| formula | case | functional | remark | ¹¹⁵In quadrupolar coupling constant C_Q [MHz] | quadrupolar asymmetry |
|---|---|---|---|---|---|
| amorphous InGaZnO4 | In atom (bonded to 6 O; 3.58 Å from the defect) at an O vacancy holding one H (charge +1; as H on metal; the missing O was bonded to 1 In, 2 Ga and 1 Zn; nearest metals Zn at 2.0 Å, Ga at 2.2 Å, In at 2.3 Å, Zn at 3.3 Å and Ga at 3.4 Å) | DFT (r2SCAN) | such values missed their lab check, which had only other elements; a learned potential made the glass; includes a lasting rearrangement of the glass | -224 | 0.49 |